Simulation summary

When the (100) surface of BaAg$_4$Sb$_2$ (space group P4$_2$/mnm) (film 12.7 angstroms in thickness) is calculated with vdW-DF3-opt2, the work function Φ is 4.37 eV.

We ran r2SCAN on the (001) surface of Co$_8$Cu (space group I4/mmm) (film 7.0 angstroms in thickness) and found that its work function Φ is 4.45 eV.